Calculated properties

Calculations on MgMnNi2 (Fm-3m) with r²SCAN yield a highest magnetic moment on any atom of 3.70 μB, a net magnetization of 1.13 T, a magnitude of the spin polarisation P at the Fermi energy of 67 % and a min(E<sub>non</sub>-FM) − E<sub>FM</sub> of 94 meV per magnetic atom.

Calculations on rhombohedral YFe<sub>2</sub>H<sub>3</sub> (R-3m) with r²SCAN yield a highest magnetic moment on any atom of 3.20 μB, a net magnetization of 0.97 T, a magnitude of the spin polarisation P at the Fermi energy of 45 % and a min(E<sub>non</sub>-FM) − E<sub>FM</sub> of 105 meV per magnetic atom.

With r2SCAN+U+rVV10, we obtain for orthorhombic MnMoCl<sub>5</sub> (C222<sub>1</sub>) a highest magnetic moment on any atom of 4.38 μB and a net magnetization of 0.00 T.

With r²SCAN, we obtain for cubic RbMnCrF<sub>6</sub> (F-43m) a highest magnetic moment on any atom of 4.21 μB, a net magnetization of 0.71 T and a min(E<sub>non</sub>-FM) − E<sub>FM</sub> of 10 meV per magnetic atom.

Calculations on Ba2CrUO6 (Fm-3m) with r2SCAN+U yield a highest magnetic moment on any atom of 2.44 μB, a net magnetization of 0.00 T and a min(E<sub>non</sub>-FM) − E<sub>FM</sub> of -8 meV per magnetic atom.

With r²SCAN, we obtain for trigonal U<sub>2</sub>Si (P-3m1) (remark: the magnetic order is undecided) a highest magnetic moment on any atom of 0.52 μB, a net magnetization of 0.00 T, a magnitude of the spin polarisation P at the Fermi energy of 0.0 % and a min(E<sub>non</sub>-FM) − E<sub>FM</sub> of -3 meV per magnetic atom.

With r2SCAN+rVV10, we obtain for tetragonal K<sub>5</sub>CoO<sub>2</sub>Se (P4/mmm) a highest magnetic moment on any atom of 1.68 μB, a net magnetization of 0.00 T and a min(E<sub>non</sub>-FM) − E<sub>FM</sub> of -5 meV per magnetic atom.

With r2SCAN+U, we obtain for BeCr6GeO12 (R3c) a highest magnetic moment on any atom of 2.35 μB, a net magnetization of 0.00 T and a min(E<sub>non</sub>-FM) − E<sub>FM</sub> of -59 meV per magnetic atom.